Computed values

Calculations on a Hf(Al)-Hf(Al) pair in rhombohedral LAO in R-3c, #167 with HSE (remark: the host may rearrange around Hf_Al–Hf_Al(-1)) yield an Eb for Hf(Al)^+ + Hf(Al)^+ + 3 e⁻ ⇌ (Hf(Al)–Hf(Al))^- (positive means attraction) of 0.98 eV.
With HSE, we obtain for As on C's site next to Ge on C's site in C in Fd-3m (remark: As_C–Ge_C(-1) is lower with its parts further apart) an Eb for As(C)^0 + Ge(C)^0 + e⁻ ⇌ (As(C)–Ge(C))^- (positive means attraction) of -1.65 eV.